Computed values

ordered Ge0.75Si0.25 in P-1, no. 2, point defect Si_Ge^{×} (site 1 of 3), 32-atom cell, Ge-rich
functional: DFT-LDA
remark: doubtful
formation energy: -0.03 eV

Cr2Mo2FeCoB4 in P2/m, no. 10
functional: SevenNet-l3i5 (machine-learned potential)
shear modulus (Hill average): 118.9 GPa
Young's modulus (Hill average): 312.2 GPa
highest zone-centre vibration of the computed cell: 697.4 cm⁻¹
energy of mixing from Mo4FeCoB4 and Cr4FeCoB4 in the P4/m structure: 28.29 meV/atom
Poisson's ratio (Hill average): 0.313
longitudinal speed of sound in a polycrystal: 7.482 km/s

WTiSe4 (tungsten titanium selenide) in P-6m2, no. 187, point defect Va_Se^{×} (next to 3 Ti), 24-atom cell, from the pure elements
functional: DFT (PBE)
remark: doubtful: it includes the strain energy of another functional's geometry
formation energy: 1.20 eV

Al3NPSb in Cm, no. 8
functional: r2SCAN+D3(BJ)
density of states within about 0.2 eV of the Fermi level: 0.131 states/eV per atom